Calculated properties

[r²SCAN+rVV10] triclinic O5Pb3Si [P1]: ρ = 8.44 g/cc, ΔE vs. competing phases = 2 meV per atom, atomization energy per atom = 5.06 eV per atom
[r²SCAN+rVV10] galena (PbS): ρ = 7.58 g/cc, ΔE vs. competing phases = -355 meV per atom, atomization energy per atom = 3.76 eV per atom; vs measured: density 7.57 g/cm³ (galena, X-ray cell), cohesive energy 570 kJ/mol (heats of formation)
[DFT (r2SCAN)] U2SbN2 [I4/mmm]: ρ = 11.04 g/cc, ΔE vs. competing phases = -167 meV per atom, atomization energy per atom = 6.10 eV per atom, DOS at the Fermi level = 0.47 per eV per atom; vs measured: density 11.116 g/cm³ ((Na0.25Bi0.75)2O2Cl type, X-ray density)
[DFT (r2SCAN)] BaBeGeO4 [Cm]: ρ = 4.65 g/cc, atomization energy per atom = 5.64 eV per atom
[r²SCAN+rVV10] rhombohedral CdLi5SbSn [R3m]: ρ = 4.37 g/cc, atomization energy per atom = 2.48 eV per atom
[DFT (r2SCAN)] monoclinic As2Ga2Sr [P2/m]: ρ = 5.13 g/cc, ΔE vs. competing phases = -21 meV per atom, atomization energy per atom = 3.43 eV per atom; vs measured: density 5.175 g/cm³ (monoclinic, 200 K, X-ray density)
[DFT (r2SCAN)] tetragonal Li3NbS4 [I-42m]: ρ = 2.31 g/cc, ΔE vs. competing phases = 18 meV per atom, atomization energy per atom = 4.21 eV per atom; vs measured: Li3NbS4 (rock salt): density 2.92 g/cm³ (powder, mechanochemically prepared, may contain amorphous phase, gas pycnometry)
[DFT (r2SCAN)] hexagonal BaO6Pa2 [P63/mcm]: ρ = 6.78 g/cc, ΔE vs. competing phases = 98 meV per atom, atomization energy per atom = 7.20 eV per atom
[r²SCAN+U] Co2F7 [P-1]: ρ = 3.82 g/cc
[rev-vdW-DF2] trigonal BaMg2P2 [P-3m1]: ρ = 3.31 g/cc, ΔE vs. competing phases = -115 meV per atom
[DFT (r2SCAN)] Hf2Mn3Al [P63/mmc]: ρ = 9.35 g/cc, ΔE vs. competing phases = 2 meV per atom, atomization energy per atom = 4.62 eV per atom, DOS at the Fermi level = 0.65 per eV per atom
[DFT (r2SCAN)] Mg2NbN3 [C2/c]: ρ = 4.14 g/cc, atomization energy per atom = 5.28 eV per atom
[DFT (r2SCAN)] orthorhombic Cu3Li2PSi [Cmcm]: ρ = 4.45 g/cc, ΔE vs. competing phases = 147 meV per atom, atomization energy per atom = 3.51 eV per atom, DOS at the Fermi level = 0.29 per eV per atom
[DFT (PBE)] C40 CrSi2: ρ = 5.04 g/cc, ΔE vs. competing phases = 13 meV per atom, atomization energy per atom = 4.77 eV per atom; vs measured: density 5 g/cm³ (C40, pycnometry)
[DFT (r2SCAN)] Lu2Th2O7 [Fd-3m]: ρ = 9.68 g/cc, ΔE vs. competing phases = 138 meV per atom, atomization energy per atom = 7.58 eV per atom
[DFT (r2SCAN)] rhombohedral CdGe2Li4Pt [R3m]: ρ = 6.69 g/cc, ΔE vs. competing phases = 13 meV per atom, atomization energy per atom = 3.08 eV per atom, DOS at the Fermi level = 0.27 per eV per atom
[r²SCAN+U] orthorhombic Cs2NiO3 [Cmcm]: ρ = 4.63 g/cc
[r²SCAN+rVV10] orthorhombic SSeTh [Pnma]: ρ = 8.03 g/cc, ΔE vs. competing phases = -67 meV per atom, atomization energy per atom = 6.29 eV per atom
[DFT (r2SCAN)] orthorhombic FeH3Zr [Cmcm]: ρ = 6.20 g/cc, ΔE vs. competing phases = 24 meV per atom, atomization energy per atom = 3.83 eV per atom, DOS at the Fermi level = 0.25 per eV per atom
[DFT (r2SCAN)] monoclinic NOW [P21/m]: ρ = 11.53 g/cc, DOS at the Fermi level = 0.43 per eV per atom
[DFT (PBE)] NaCoMnO4 [Imma]: ρ = 4.49 g/cc, ΔE vs. competing phases = 31 meV per atom, atomization energy per atom = 4.69 eV per atom
[DFT (r2SCAN)] Ba2LaNiO5 [Ima2]: ρ = 6.33 g/cc, ΔE vs. competing phases = 25 meV per atom, atomization energy per atom = 5.60 eV per atom
[r²SCAN+rVV10] tetragonal AgKO [I4/mmm]: ρ = 4.21 g/cc, ΔE vs. competing phases = -26 meV per atom, atomization energy per atom = 3.20 eV per atom; vs measured: AgKO (tetragonal, I-4): density 4.01 g/cm³ (directly measured density)
[r²SCAN+U] triclinic Cl9Hf2I5Mo2 [P1]: ρ = 3.89 g/cc
[r²SCAN+rVV10] orthorhombic Mg3PoSe2 [Cmc21]: ρ = 4.19 g/cc, ΔE vs. competing phases = 26 meV per atom, atomization energy per atom = 3.42 eV per atom
[DFT (r2SCAN)] orthorhombic CaNi3P6 [Pmma]: ρ = 4.24 g/cc, atomization energy per atom = 4.14 eV per atom, DOS at the Fermi level = 0.314 per eV per atom
[DFT (r2SCAN)] trigonal F6SrV2 [P-31m]: ρ = 3.81 g/cc, ΔE vs. competing phases = 25 meV per atom, atomization energy per atom = 5.24 eV per atom
[DFT (r2SCAN)] orthorhombic Ba4O8SiTi [F222]: ρ = 1.73 g/cc, atomization energy per atom = 5.64 eV per atom
[DFT (r2SCAN)] monoclinic Be6N9Nb2V [Cm]: ρ = 4.18 g/cc, ΔE vs. competing phases = 63 meV per atom, atomization energy per atom = 5.72 eV per atom
[DFT (r2SCAN)] monoclinic FeGe2Pt [C2/m]: ρ = 10.69 g/cc, atomization energy per atom = 4.70 eV per atom, DOS at the Fermi level = 0.466 per eV per atom
[DFT (r2SCAN)] rhombohedral C2FeN2Pt [R-3m]: ρ = 7.29 g/cc, ΔE vs. competing phases = 340 meV per atom, atomization energy per atom = 5.64 eV per atom, DOS at the Fermi level = 0.28 per eV per atom
[optB86b-vdW] CsGaCl4 [I41/a]: ρ = 2.87 g/cc, ΔE vs. competing phases = 29 meV per atom